Computed values

When tetragonal CuAuGa in P4_2/mmc is calculated with DFT (r2SCAN), the plasma frequency is 6.66 eV, the square root of the mean-square Fermi velocity is 10.5 ×10⁵ m/s, the ρ·λ is 12.1 ×10⁻¹⁶ Ω m², the min. plasma freq. is 6.39 eV, the highest plasma frequency ω_p in any direction is 6.79 eV and the best-axis ρλ is 11.5 ×10⁻¹⁶ Ω m².
When orthorhombic Ca4Ni3Cu in Pmm2 is calculated with DFT (r2SCAN), the plasma frequency is 2.87 eV, the square root of the mean-square Fermi velocity is 3.43 ×10⁵ m/s, the ρ·λ is 24.0 ×10⁻¹⁶ Ω m², the min. plasma freq. is 2.43 eV, the highest plasma frequency ω_p in any direction is 3.22 eV and the best-axis ρλ is 17.8 ×10⁻¹⁶ Ω m².
When orthorhombic ScZr2TiCo2 in Ibam is calculated with DFT (r2SCAN), the plasma frequency is 3.26 eV, the square root of the mean-square Fermi velocity is 2.83 ×10⁵ m/s, the ρ·λ is 14.0 ×10⁻¹⁶ Ω m², the min. plasma freq. is 3.06 eV, the highest plasma frequency ω_p in any direction is 3.45 eV and the best-axis ρλ is 12.5 ×10⁻¹⁶ Ω m².
We ran r2SCAN+rVV10 on Cs3HgBr6 in Cmc21 and found that its plasma frequency is 2.13 eV, its square root of the mean-square Fermi velocity is 12.6 ×10⁵ m/s, its ρ·λ is 137 ×10⁻¹⁶ Ω m², its min. plasma freq. is 0.00 eV, its highest plasma frequency ω_p in any direction is 3.68 eV and its best-axis ρλ is 45.6 ×10⁻¹⁶ Ω m².
When orthorhombic Sc3NiGe2 in Pnma is calculated with DFT (r2SCAN), the plasma frequency is 1.68 eV, the square root of the mean-square Fermi velocity is 2.03 ×10⁵ m/s, the ρ·λ is 37.9 ×10⁻¹⁶ Ω m², the min. plasma freq. is 1.33 eV, the highest plasma frequency ω_p in any direction is 2.18 eV and the best-axis ρλ is 21.7 ×10⁻¹⁶ Ω m².
When tetragonal Cu4Au3Al in P4/mmm is calculated with DFT (r2SCAN), the plasma frequency is 6.69 eV, the square root of the mean-square Fermi velocity is 9.36 ×10⁵ m/s, the ρ·λ is 10.7 ×10⁻¹⁶ Ω m², the min. plasma freq. is 5.88 eV, the highest plasma frequency ω_p in any direction is 7.06 eV and the best-axis ρλ is 9.71 ×10⁻¹⁶ Ω m².
When orthorhombic BaRh2Ga3 in Cmcm is calculated with DFT (r2SCAN), the plasma frequency is 3.30 eV, the square root of the mean-square Fermi velocity is 4.53 ×10⁵ m/s, the ρ·λ is 21.7 ×10⁻¹⁶ Ω m², the min. plasma freq. is 3.24 eV, the highest plasma frequency ω_p in any direction is 3.34 eV and the best-axis ρλ is 21.5 ×10⁻¹⁶ Ω m².
We ran DFT (r2SCAN) on tetragonal Ti2TaAu in P4/mmm and found that its plasma frequency is 5.16 eV, its square root of the mean-square Fermi velocity is 4.33 ×10⁵ m/s, its ρ·λ is 8.34 ×10⁻¹⁶ Ω m², its min. plasma freq. is 4.19 eV, its highest plasma frequency ω_p in any direction is 5.59 eV and its best-axis ρλ is 7.36 ×10⁻¹⁶ Ω m².
When monoclinic Cu2InSe2S in Cc is calculated with DFT (r2SCAN), the plasma frequency is 2.55 eV, the square root of the mean-square Fermi velocity is 3.38 ×10⁵ m/s, the ρ·λ is 27.5 ×10⁻¹⁶ Ω m², the min. plasma freq. is 2.27 eV, the highest plasma frequency ω_p in any direction is 2.98 eV and the best-axis ρλ is 20.4 ×10⁻¹⁶ Ω m².
We ran DFT (r2SCAN) on hexagonal Mn4GaSnC2 in P-6m2 and found that its plasma frequency is 3.22 eV, its square root of the mean-square Fermi velocity is 3.36 ×10⁵ m/s, its ρ·λ is 19.2 ×10⁻¹⁶ Ω m², its min. plasma freq. is 1.61 eV, its highest plasma frequency ω_p in any direction is 3.77 eV and its best-axis ρλ is 14.5 ×10⁻¹⁶ Ω m².
When tetragonal TiNb4Mn5 in P4/mmm is calculated with DFT (r2SCAN), the plasma frequency is 4.67 eV, the square root of the mean-square Fermi velocity is 5.95 ×10⁵ m/s, the ρ·λ is 14.4 ×10⁻¹⁶ Ω m², the min. plasma freq. is 4.24 eV, the highest plasma frequency ω_p in any direction is 4.88 eV and the best-axis ρλ is 13.7 ×10⁻¹⁶ Ω m².
We ran DFT (r2SCAN) on triclinic Ni5Rh2Pd2 in P-1 and found that its plasma frequency is 4.91 eV, its square root of the mean-square Fermi velocity is 3.37 ×10⁵ m/s, its ρ·λ is 8.87 ×10⁻¹⁶ Ω m², its min. plasma freq. is 4.68 eV, its highest plasma frequency ω_p in any direction is 5.15 eV and its best-axis ρλ is 8.35 ×10⁻¹⁶ Ω m².